DFT results

Q: What does r2SCAN+rVV10//rev-vdW-DF2 give for TiBr4* + SiI3* → TiBr3* + SiBrI3* on the Si/Ti-terminated C54-TiSi2(131) surface, Miller indices referred to axes a < b < c (remark: the same calculation in rev-vdW-DF2 missed its lab check; a reactant or product has no intact minimum; further bonds break past the saddle)?
A: The Ea relative to separately adsorbed reactants is 1.13 eV.

Task: estimate the optB88-vdW//rev-vdW-DF2 result for RhCl(PF3)2_ads + Al(CH3)2_ads → Al(CH3)2Cl_ads + Rh(PF3)2_ads over Rh(100) (remark: the same calculation in rev-vdW-DF2 missed its lab check; a bond is so stretched that an adsorbate may be little more than its pieces).
Answer: Ea relative to separately adsorbed reactants 0.21 eV